Q: What does r2SCAN+rVV10//rev-vdW-DF2 give for the reaction NH3* → NH2* + H* on Mo(110) precovered with 12.5 NH per nm² (1.12 nm² cell) (remark: not checked against measurements)?
A: The reaction energy with each species adsorbed separately is -0.50 eV.

Q: What does r2SCAN + Boltzmann transport with a constant relaxation time give for C4 Ru1 Sc3 [C2/m] (r2SCAN-relaxed structure, b < c < a) (remark: this method missed its lab check on Hall coefficients for a constant mean free path; the mean Hall coefficient's sign depends on the scattering that is assumed; so anisotropic that a polycrystal's value can lie far from the mean)?
A: The ordinary RH at 295 K (low-field limit, directional average, negative if electron-like) is 4.35 ×10⁻¹⁰ m³/C.

Task: estimate the r2SCAN + T-matrix and Boltzmann transport result for W at an interstitial site (Wᵢ) in diamond (carbon) (charge state 0, 1×10²⁰ defects per cm³) (remark: this method missed its lab check).
Answer: ⟨τph-def⁻¹⟩ at 4 THz (IFC perturbation only) 0.41 ns⁻¹, ⟨τph-def⁻¹⟩ at 6 THz (IFC perturbation only) 2.1 ns⁻¹, ⟨τph-def⁻¹⟩ at 8 THz (IFC perturbation only) 7.0 ns⁻¹, ⟨τph-def⁻¹⟩ at 12 THz (IFC perturbation only) 48 ns⁻¹, ⟨τph-def⁻¹⟩ at 16 THz (IFC perturbation only) 210 ns⁻¹ and ⟨τph-def⁻¹⟩ at 24 THz (IFC perturbation only) 170 ns⁻¹

Task: estimate the B2GP-PLYP-D3(BJ)//ωB97X-D3(BJ) result for gaseous WF3 (name: tungsten trifluoride) (remark: not checked against measurements; includes a large, rough spin-orbit shift; a ground state's spin is unsure).
Answer: IE_ad 8.43 eV

Task: estimate the transition-state theory on ωB97M-V//r2SCAN+rVV10 result for the etch step (*Ge)2Ge(OH)2 + H2O(g) → (*Ge)Ge(OH)3 + *GeH (H2O breaking the Ge-Ge back bond; once the site has reacted with 1 H2O) on Si₀.₅Ge₀.₅(100) 2×1 with a single H bonded to each dimer atom (cell area 1.22 nm²) (remark: r2SCAN+rVV10 missed its lab check on barriers; one random arrangement of the alloy).
Answer: log10 of the rate per vacant site in s⁻¹ for barrier crossing from the gas phase, 1 Torr and 25 °C -17.2, log10 of the rate per vacant site in s⁻¹ for barrier crossing from the gas phase, 1 Torr and 250 °C -8.7, log10 of the rate per vacant site in s⁻¹ for barrier crossing from the gas phase, 1 Torr and 600 °C -4.1, log10 of the first-order rate constant in s⁻¹ for reaction of the adsorbed reactant at 25 °C -13.3, log10 of the first-order rate constant in s⁻¹ for reaction of the adsorbed reactant at 250 °C -2.1 and log10 of the first-order rate constant in s⁻¹ for reaction of the adsorbed reactant at 600 °C 4.0

Q: What does ωB97M-V//r2SCAN+rVV10 with a CCSD(T) cluster correction give for the reaction NH2* + pyrrole → NC4H4* + NH3 on NH₂/NH-terminated amorphous Si₃N₄ (4.3 NH₂/nm², 4.3 NH/nm²) (supercell area of 1.16 nm²) (remark: r2SCAN+rVV10 missed its lab check on barriers; its edge-sharing tetrahedra may be unusually reactive; one patch of a glass that a learned potential made; the slab has a lower form)?
A: The transition-state energy relative to the separated reactants is 0.81 eV.

Q: What does B2GP-PLYP-D3(BJ)//ωB97X-D3(BJ) give for the gas-phase dissociative electron attachment e⁻ + In(MeCp)Me → In(MeCp) + CH3⁻ (remark: not checked against measurements)?
A: The Eth (thermochemical, 0 K) is 0.18 eV.

Q: What does optB86b-vdW give for a MoSe₂/WSe₂/MoSe₂ trilayer with AbA CaC AbA stacking (bottom-up stacking notation, uppercase anions, strained into a commensurate 1×1 cell) (remark: not checked against measurements)?
A: The E_VBM − E_vac (top side) is -5.199 eV and the conduction band minimum relative to the top vacuum level is -4.110 eV.

Task: estimate the ωB97M(2)//PBE0-D3(BJ) result for the gas-phase reaction Al(N(CH3)2)2(dmap) → Al(CH3N(CH3)CH2CH(CH2)O)(N(CH3)2) + HN(CH3)2 (dmap: 1-dimethylamino-2-propoxide) (remark: the same calculation in ωB97M-V missed its lab check on main-group barriers).
Answer: transition-state enthalpy relative to reactants at 298 K, one step 215.7 kJ mol⁻¹

Task: estimate the r²SCAN result for W [Im-3m] (in hydrostatic tension).
Answer: ΔV/V0 at an average linear strain of 0.8% 2.4 %, ΔV/V0 at an average linear strain of 2% 6.1 %, ΔV/V0 at an average linear strain of 4% 12.5 %, ΔV/V0 at an average linear strain of 6% 19.1 %, ΔV/V0 at an average linear strain of 8% 26.0 % and ΔV/V0 at an average linear strain of 10% 33.1 %

Q: What does LAK on r2SCAN geometries give for a Ga atom (neighbours O at 1.80, 1.83 and 1.89 Å; H at 1.57 Å; nearest metal Zn at 2.72 Å; 1.57 Å from the defect) at an O vacancy holding two H (charge 0; as two H on metals; the missing O was bonded to 2 In and 1 Ga; nearest metals Ga at 1.9 Å, In at 2.3 Å, In at 2.3 Å, In at 3.5 Å and Zn at 4.0 Å) in amorphous InGaZnO4 of low density (4.75 g/cm³) (remark: such values missed their lab check; a learned potential made the glass)?
A: The ⁷¹Ga QCC (C_Q) is 22.8 MHz and the asymmetry ηQ of the quadrupole coupling tensor is 0.42.

Q: What does r2SCAN+rVV10 give for an O atom (bonded to C and Si; one of 3 alike) of gaseous tris(tert-butoxy)(hydroxy)silane (Si(OH)(OtBu)3) (in the isolated-molecule limit)?
A: The O-C bond distance is 1.44 Å and the O-Si bond distance is 1.62 Å.

Task: estimate the r2SCAN+rVV10 result for Bi_4 cluster on 1L-MoS₂ (lowest-energy 3D or upright configuration).
Answer: shortest intracluster Bi–Bi distance 2.98 Å, shortest interatomic distance to S in the surface 3.73 Å, net atomic charge summed over the cluster, Bader method 0.22 e, Σm_Hirshfeld over the cluster atoms (spin only) 0.0 μ_B and metal–support adhesion energy of the whole cluster, with the free cluster held in its adsorbed shape (positive if bound) 0.73 eV

Task: estimate the r2SCAN+rVV10 result for HCOOH adsorbed on bare Ru(0001) (1.01 nm² cell).
Answer: μ_cell(after adsorption) − μ_cell(before adsorption), positive for the positive end outward 0.38 e Å, Φ(with adsorbate) − Φ(without adsorbate) -0.68 eV, adsorption-energy ZPE correction 0.01 eV and ΔS_ads^harm at 250 °C, 1 bar -160 J/(mol K)

Task: estimate the ωB97M-V/C-PCM//B3LYP-D4 result for the Si-N cleavage reaction in the SiN_x wet etch by aqueous H₃PO₄ (model cluster Si(OH)₂F-NHSiH₃) (3 additional explicit water molecules, 1 M etchant, associative mechanism) (remark: this method missed its lab check; ωB97M-V's Si-N barriers are far below those from measured etch rates).
Answer: Δ‡G at 25 °C (greatest increase from the reactants or any preceding local minimum) 34.2 kJ mol⁻¹ and common logarithm of the transition-state theory (TST) rate per bond per second in 1 molar etchant at 25 °C 6.8

Q: What does LAK on r2SCAN geometries give for an O atom (bonded to 1 In and 2 Ga; 3.49 Å from the defect) at an O vacancy holding one H (charge +1; as H on metal; the missing O was bonded to 1 In and 2 Ga; nearest metals Ga at 1.8 Å, In at 2.0 Å, Ga at 2.7 Å, Zn at 3.2 Å and In at 3.3 Å) in amorphous indium gallium zinc oxide with an atomic ratio of In:Ga:Zn = 2:1:1 (remark: such values missed their lab check; a learned potential made the glass)?
A: The ¹⁷O quadrupole coupling constant (C_Q) is 4.37 MHz.

Q: What does r2SCAN+rVV10 give for a surface Ti atom (bonded to 8 Si, and to C of the adsorbate; level with the adsorbate-free surface's top heavy atom) beside intact adsorbed C2H6 on clean C54-TiSi₂(001) slab (adsorbed at a surface density of 0.64 × 10¹⁴ per cm²) (remark: the thin slab distorts; the surface is metastable, as it has a lower form)?
A: The Ti-Si bond length (min) is 2.55 Å, the longest Ti-Si bond distance is 2.90 Å and the Ti(surface)-C(adsorbate) bond distance is 2.74 Å.

Q: What does r2SCAN+rVV10 give for a lone Cl ad-atom on Ta(110) (remark: not checked against measurements)?
A: The energy change on adsorbing an isolated atom on the surface (negative if bound) is -5.113 eV.

Task: estimate the r2SCAN+rVV10 result for the reaction O-[C5H15N2Si]* + HfCl4 → O-HfCl3* + [C5H15N2Si]Cl at a full inhibitor layer of tris(dimethylamino)(methyl)silane (bound by SiMe(NMe2)3 + H* → SiC5H15N2* + C2H7N; 1.4 per nm²), less one molecule per cell, on a-SiO₂ (4.1 OH/nm²) (supercell area of 1.45 nm²) (remark: not checked against measurements; one patch of a glass that a learned potential made; the slab has a lower form).
Answer: transition-state energy relative to the separated reactants 0.39 eV, activation barrier from the adsorbed state 1.87 eV, reaction energy to the adsorbed products, relative to the separated reactants -0.49 eV and net reaction energy with reactants and products at infinite separation 0.58 eV

Q: What does r²SCAN give for a Ga atom (bonded to 4 O; 3.37 Å from the defect) at an O vacancy (charge +2; the missing O was bonded to 1 Ga and 2 Zn; nearest metals Zn at 2.4 Å, Zn at 2.5 Å, Ga at 2.7 Å, In at 2.9 Å and Ga at 3.4 Å) in amorphous In-Ga-Zn oxide (In:Ga:Zn = 5:1:3) (remark: such values missed their lab check; a learned potential made the glass; the sign means little, as η is near 1)?
A: The ⁷¹Ga QCC (C_Q) is 14.4 MHz and the asymmetry ηQ of the quadrupole coupling tensor is 1.

Task: estimate the r²SCAN result for a defect pair of antisite C on the Si sublattice and interstitial C (C_Si–Cᵢ) in 4H-silicon carbide (4H polytype, charge -1, Cs symmetry, atom: the other of the defect's two C, with 3 C as neighbours).
Answer: ωE (stiffest axis, all other atoms clamped) 1057 cm^-1, single-atom vibrational frequency along the axis of intermediate stiffness with all other atoms frozen 879 cm^-1 and lowest principal Einstein frequency of the atom with the rest of the lattice held fixed 423 cm^-1

Task: estimate the ωB97M-V//ωB97X-D3(BJ) result for removal of one neutral CO fragment from the free FeI₂(CO)₂⁻ ion to leave FeI₂(CO)⁻ (remark: not checked against measurements).
Answer: dissociation energy D_0 0.65 eV

Task: estimate the a collision-limit estimate on PBE0-D3(BJ) result for the gas-phase reaction Fe(CO)4(N2) → Fe(CO)4 + N2 (remark: not checked against measurements; a ground state's spin is unsure; at the collision or kT/h limit).
Answer: upper limit of log10 k∞ (k∞ in s⁻¹) at 200 °C 13.0, upper limit of log10 k∞ (k∞ in s⁻¹) at 300 °C 13.1 and upper limit of log10 k∞ (k∞ in s⁻¹) at 400 °C 13.1

Q: What does r2SCAN+rVV10 give for a surface O atom (bonded to Ir, and to Si of the adsorbate; 0.8 Å above the adsorbate-free surface's top heavy atom) beside reacted SiH2 (split into SiH (on Ir and O) and H (on Ir)) on Ir(111), with a quarter layer of O in fcc hollows (2×2) (coverage 0.98 per nm²) (remark: other products may be lower)?
A: The O-Ir bond distance is 2.07 Å and the O(surface)-Si(adsorbate) bond distance is 1.62 Å.